formula  space group  system  method  remark  energy relative to the rock-salt phase [meV/atom]
CaTe  F4̄3m  -  DFT (PBE)  -  238.9
HfN  P6̄m2  -  r2SCAN+SOC  doubtful: it includes the strain energy of another functional's geometry  400.0
GeS  F4̄3m  -  optB88-vdW  -  288.6
BaS  P63/mmc  started as wurtzite  DFT-LDA  -  151.8
B2 LiBr  -  -  DFT (r2SCAN)  -  291.5
NaCl-type AgCl  -  relaxed from P21/m  DFT (PBEsol)  -  0.01
RbF  P6₃/mmc  -  DFT-LDA  -  79.64
α-CsCl  -  -  PBE+D4  doubtful: it includes the strain energy of another functional's geometry  24.15
MgO  F4̄3m  -  DFT (PBEsol)  doubtful: it includes the strain energy of another functional's geometry  151.0
orthorhombic GeTe  -  -  WC  doubtful: it includes the strain energy of another functional's geometry  2.18
SrO  P63/mmc  started as P63/mmc  DFT (PBEsol)  -  73.66
TiC  P63/mmc  -  GFN1-xTB (tight binding)  -  189.7
anti-NiAs-type NbN  -  -  PET-MAD-S 1.6 (machine-learned potential)  -  -21.46
zinc-blende CdTe  F-43m  -  PBE+D4  -  -66.82
wüstite (FeO)  -  relaxed from R3̄m  DFT (PBE)  doubtful: it includes the strain energy of another functional's geometry  0.01
TaC  P6₃/mmc  NiAs-type input structure  DFT (PBE)  doubtful: it includes the strain energy of another functional's geometry  349.1
wurtzite LiF  P63mc  -  r2SCAN+D3(BJ)  -  59.14
ScN  P63/mmc  -  DFT (PBE)  -  336.8
KCl  P63/mmc  -  DFT (PBE)  -  41.27
ScAs  P6₃/mmc  NiAs-type input structure  DFT (PBE)  doubtful: it includes the strain energy of another functional's geometry  74.71